Computed values

Li3CeTe3 (space group R-3) was studied in r²SCAN+rVV10 shifted to the HSE06 gap, where its n_∞ equals 2.21, its high-frequency relative permittivity equals 4.87, its index of refraction at 589 nm equals 2.30, its static electronic birefringence equals 0.014, its Δn at 589 nm equals 0.015 and its constringence equals 18.
Bi2SeS2 (space group Immm, orthorhombic) was studied in r²SCAN+rVV10 shifted to the HSE06 gap, where its n_∞ equals 3.81, its high-frequency relative permittivity equals 14.5, its index of refraction at 589 nm equals 4.86, its static electronic birefringence equals 0.193, its Δn at 589 nm equals 1.404 and its lowest photon energy with direct absorption coefficient α_dir ≥ 1 μm⁻¹ equals 1.38 eV.
Within r²SCAN+U shifted to the HSE06 gap, GaCrAsO6 (space group P42nm, tetragonal) is found to have a n_∞ of 2.35, a high-frequency relative permittivity of 5.50, an index of refraction at 589 nm of 2.76, a static electronic birefringence of 0.077, a Δn at 589 nm of 0.270 and a lowest photon energy with direct absorption coefficient α_dir ≥ 1 μm⁻¹ of 1.94 eV.
elpasolite K2NaInF6 was studied in r²SCAN shifted to the HSE06 gap, where its n_∞ equals 1.41, its high-frequency relative permittivity equals 1.99, its index of refraction at 589 nm equals 1.42, its constringence equals 93, its lowest photon energy with direct absorption coefficient α_dir ≥ 1 μm⁻¹ equals 8.08 eV and its calculated absorption edge offset above E_g equals 0.35 eV.
EuSO4 (space group Pnma) was studied in r²SCAN shifted to the HSE06 gap, where its n_∞ equals 1.71, its high-frequency relative permittivity equals 2.92, its index of refraction at 589 nm equals 1.73, its static electronic birefringence equals 0.023, its Δn at 589 nm equals 0.024 and its constringence equals 52. In the lab, EuSO4 (Pnma) shows a refractive index of 1.67 (BaSO4 type, single crystal, at 589 nm, greatest principal value).
Cu3As4O6F6 (space group Cm, monoclinic) was studied in r²SCAN shifted to the HSE06 gap, where its n_∞ equals 1.89, its high-frequency relative permittivity equals 3.55, its index of refraction at 589 nm equals 1.96, its static electronic birefringence equals 0.075, its Δn at 589 nm equals 0.124 and its constringence equals 13.
CeYO2Se (space group Cm, monoclinic) was studied in r²SCAN shifted to the HSE06 gap, where its n_∞ equals 2.06, its high-frequency relative permittivity equals 4.23, its index of refraction at 589 nm equals 2.10, its static electronic birefringence equals 0.089, its Δn at 589 nm equals 0.098 and its constringence equals 31.
Ba3ZnMo2O9 (space group C2, monoclinic) was studied in r²SCAN+U shifted to the HSE06 gap, where its n_∞ equals 2.39, its high-frequency relative permittivity equals 5.70, its index of refraction at 589 nm equals 2.05, its static electronic birefringence equals 0.047, its Δn at 589 nm equals 1.017 and its lowest photon energy with direct absorption coefficient α_dir ≥ 1 μm⁻¹ equals 1.87 eV.
C15H13Cl2NO2 (space group P-1) was studied in r²SCAN+rVV10 shifted to the HSE06 gap, where its n_∞ equals 1.80, its high-frequency relative permittivity equals 3.25, its index of refraction at 589 nm equals 1.85, its static electronic birefringence equals 0.257, its Δn at 589 nm equals 0.295 and its constringence equals 21.
lithium orthoantimonate (space group P2/c, monoclinic) was studied in r²SCAN shifted to the HSE06 gap, where its n_∞ equals 1.79, its high-frequency relative permittivity equals 3.20, its index of refraction at 589 nm equals 1.81, its static electronic birefringence equals 0.037, its Δn at 589 nm equals 0.039 and its constringence equals 48.
Within r²SCAN shifted to the HSE06 gap, NdMo2SbO9 (space group C2/c, monoclinic) is found to have a n_∞ of 2.01, a high-frequency relative permittivity of 4.03, an index of refraction at 589 nm of 2.07, a static electronic birefringence of 0.028, a Δn at 589 nm of 0.032 and a constringence of 24.
Within r²SCAN+U shifted to the HSE06 gap, Sr4NiRe2O12 (space group R-3m, rhombohedral) is found to have a n_∞ of 2.30, a high-frequency relative permittivity of 5.28, an index of refraction at 589 nm of 2.43, a static electronic birefringence of 0.023, a Δn at 589 nm of 0.022 and a constringence of 12.
Within r²SCAN shifted to the HSE06 gap, NpZrN2Te (space group P21/m, monoclinic) is found to have a n_∞ of 3.16, a high-frequency relative permittivity of 10.0, an index of refraction at 589 nm of 3.59, a static electronic birefringence of 0.254, a Δn at 589 nm of 0.316 and a lowest photon energy with direct absorption coefficient α_dir ≥ 1 μm⁻¹ of 1.67 eV.
lutetium pyrosilicate (space group P43212, tetragonal) was studied in r²SCAN shifted to the HSE06 gap, where its n_∞ equals 1.78, its high-frequency relative permittivity equals 3.18, its index of refraction at 589 nm equals 1.80, its static electronic birefringence equals 0.014, its Δn at 589 nm equals 0.014 and its constringence equals 68. When Lu2Si2O7 (C2/m) is measured, the refractive index is 1.74 (Ce-doped).
La2Te2S (space group Ibam, orthorhombic) was studied in r²SCAN+rVV10 shifted to the HSE06 gap, where its n_∞ equals 2.77, its high-frequency relative permittivity equals 7.66, its index of refraction at 589 nm equals 3.21, its static electronic birefringence equals 0.125, its Δn at 589 nm equals 0.402 and its lowest photon energy with direct absorption coefficient α_dir ≥ 1 μm⁻¹ equals 1.99 eV.
CsRbInCl3 (space group C2/m, monoclinic) was studied in r²SCAN+rVV10 shifted to the HSE06 gap, where its n_∞ equals 1.82, its high-frequency relative permittivity equals 3.32, its index of refraction at 589 nm equals 1.93, its static electronic birefringence equals 0.102, its Δn at 589 nm equals 0.244 and its lowest photon energy with direct absorption coefficient α_dir ≥ 1 μm⁻¹ equals 2.67 eV.
Within r²SCAN+rVV10 shifted to the HSE06 gap, Na2TlHoI6 (space group R3) is found to have a n_∞ of 2.03, a high-frequency relative permittivity of 4.10, an index of refraction at 589 nm of 2.11, a static electronic birefringence of 0.000, a Δn at 589 nm of 0.002 and a constringence of 16.
PbZr(PO4)2 (space group C2/m) was studied in r²SCAN shifted to the HSE06 gap, where its n_∞ equals 1.79, its high-frequency relative permittivity equals 3.21, its index of refraction at 589 nm equals 1.82, its static electronic birefringence equals 0.066, its Δn at 589 nm equals 0.071 and its constringence equals 42.
Within r²SCAN shifted to the HSE06 gap, NaBS2O8 (space group P2/c, monoclinic) is found to have a n_∞ of 1.53, a high-frequency relative permittivity of 2.34, an index of refraction at 589 nm of 1.54, a static electronic birefringence of 0.030, a Δn at 589 nm of 0.031 and a constringence of 89.
Ba3WN4 (space group Pbca, orthorhombic) was studied in r²SCAN shifted to the HSE06 gap, where its n_∞ equals 2.28, its high-frequency relative permittivity equals 5.21, its index of refraction at 589 nm equals 2.41, its static electronic birefringence equals 0.054, its Δn at 589 nm equals 0.065 and its constringence equals 12.
cubic Rb3Bi (space group Fm-3m, cubic) was studied in r²SCAN+rVV10 shifted to the HSE06 gap, where its n_∞ equals 2.77, its high-frequency relative permittivity equals 7.69, its index of refraction at 589 nm equals 3.52, its lowest photon energy with direct absorption coefficient α_dir ≥ 1 μm⁻¹ equals 0.82 eV, its calculated absorption edge offset above E_g equals 0.18 eV and its lowest photon energy with direct absorption coefficient α_dir ≥ 10 μm⁻¹ equals 1.87 eV.
Within r²SCAN shifted to the HSE06 gap, AcCoH6 (space group R-3m, rhombohedral) is found to have a n_∞ of 2.25, a high-frequency relative permittivity of 5.04, an index of refraction at 589 nm of 2.33, a static electronic birefringence of 0.016, a Δn at 589 nm of 0.022 and a constringence of 20.
Pb(SH)2 (space group Pm, monoclinic) was studied in r²SCAN shifted to the HSE06 gap, where its n_∞ equals 2.46, its high-frequency relative permittivity equals 6.06, its index of refraction at 589 nm equals 2.84, its static electronic birefringence equals 0.222, its Δn at 589 nm equals 0.544 and its lowest photon energy with direct absorption coefficient α_dir ≥ 1 μm⁻¹ equals 2.16 eV.
C17H19ClN2O3 (space group C2) was studied in r²SCAN+rVV10 shifted to the HSE06 gap, where its n_∞ equals 1.82, its high-frequency relative permittivity equals 3.33, its index of refraction at 589 nm equals 1.89, its static electronic birefringence equals 0.519, its Δn at 589 nm equals 0.628 and its constringence equals 15.
Within r²SCAN shifted to the HSE06 gap, β-mercuric chromate is found to have a n_∞ of 2.23, a high-frequency relative permittivity of 4.95, an index of refraction at 589 nm of 2.36, a static electronic birefringence of 0.034, a Δn at 589 nm of 0.049 and a lowest photon energy with direct absorption coefficient α_dir ≥ 1 μm⁻¹ of 3.13 eV.
Within r²SCAN+U shifted to the HSE06 gap, SrV6O11 (space group P21/m) is found to have a n_∞ of 2.68, a high-frequency relative permittivity of 7.16, an index of refraction at 589 nm of 2.99, a static electronic birefringence of 0.278, a Δn at 589 nm of 1.058 and a lowest photon energy with direct absorption coefficient α_dir ≥ 1 μm⁻¹ of 1.43 eV.
rock-salt calcium polonide was studied in r²SCAN shifted to the HSE06 gap + spin-orbit coupling, where its n_∞ equals 2.75, its high-frequency relative permittivity equals 7.56, its index of refraction at 589 nm equals 3.37, its lowest photon energy with direct absorption coefficient α_dir ≥ 1 μm⁻¹ equals 1.83 eV, its calculated absorption edge offset above E_g equals 0.55 eV and its lowest photon energy with direct absorption coefficient α_dir ≥ 10 μm⁻¹ equals 2.33 eV.
C14H14N2O5 (space group P-1) was studied in r²SCAN+rVV10 shifted to the HSE06 gap, where its n_∞ equals 1.78, its high-frequency relative permittivity equals 3.17, its index of refraction at 589 nm equals 1.84, its static electronic birefringence equals 0.476, its Δn at 589 nm equals 0.555 and its constringence equals 17.
Within r²SCAN+rVV10 shifted to the HSE06 gap, C4H2CoN2O5S (space group P21, monoclinic) is found to have a n_∞ of 1.87, a high-frequency relative permittivity of 3.48, an index of refraction at 589 nm of 1.93, a static electronic birefringence of 0.203, a Δn at 589 nm of 0.249 and a constringence of 17.
Within r²SCAN+rVV10 shifted to the HSE06 gap, Cs3KSb2O5 (space group Cm, monoclinic) is found to have a n_∞ of 1.82, a high-frequency relative permittivity of 3.30, an index of refraction at 589 nm of 1.87, a static electronic birefringence of 0.076, a Δn at 589 nm of 0.102 and a constringence of 18.
Within r²SCAN shifted to the HSE06 gap, zirconium pyrophosphate (space group P21/c, monoclinic) is found to have a n_∞ of 1.61, a high-frequency relative permittivity of 2.60, an index of refraction at 589 nm of 1.63, a static electronic birefringence of 0.021, a Δn at 589 nm of 0.023 and a constringence of 51.
RbReF6 (space group R-3m, rhombohedral) was studied in r²SCAN shifted to the HSE06 gap, where its n_∞ equals 1.55, its high-frequency relative permittivity equals 2.41, its index of refraction at 589 nm equals 1.46, its static electronic birefringence equals 0.026, its Δn at 589 nm equals 0.207 and its lowest photon energy with direct absorption coefficient α_dir ≥ 1 μm⁻¹ equals 1.97 eV.